Calculated properties

r2SCAN+rVV10 predicts that monoclinic C$_4$H$_4$BrCuO$_4$PS in No. 14 has a largest local spin moment inside an integration sphere of 0.70 μB and a total energy of the lowest non-AM ordering minus that of the lowest AM ordering of -0.5 meV per magnetic atom. r2SCAN predicts that CoRh5Ir2 in I4/mmm has a largest local spin moment inside an integration sphere of 2.18 μB.